First-principles data

| Compound | Symmetry | Case | Method | Formation energy per atom [eV per atom] |
|---|---|---|---|---|
| NiFe₂TiSi₃ | C2/m | - | r²SCAN | -0.27 |
| KRbCsP | F4̄3m | - | r²SCAN | -0.29 |
| Ta₆Al₂O₁₁ | P3̄m1 | - | r²SCAN | -2.73 |
| Ba2La3Cu4O10 | I4mm | - | r²SCAN | -2.37 |
| aurous oxide in the cuprite structure | - | - | r²SCAN | 0.06 |
| Fe₆Na₅Ge₂As₄ | Cmm2 | - | r²SCAN | -0.23 |
| NiMo | P2₁/m | spin-paired calculation | r²SCAN | 0.01 |
| CuCaF₄ | I4/mcm | - | r2SCAN+rVV10 | -3.09 |
| UNaN₂ | R3̄m | - | r²SCAN | -1.27 |
| Cl2·H2O | P21 | - | r2SCAN+D4 | -0.68 |
| B₆S | Pmna | - | r²SCAN | -0.31 |
| Sc2AlSi2 | Pbam | - | r²SCAN | -0.66 |